| Crystal | Symmetry | Method | Calculated widest gap near the Fermi level [eV] | Calculated gap between filled and empty levels [eV] | measured |
|---|---|---|---|---|---|
| GeS₂ (germanium(IV) sulfide) | I4̄2d | PBE | 2.523 | 2.523 | GeS2 (amorphous): optical gap = 3.15 eV |
| Y₃Sc₂Al₂N₇ | R3m | HSE06 | 1.099 | 1.099 | - |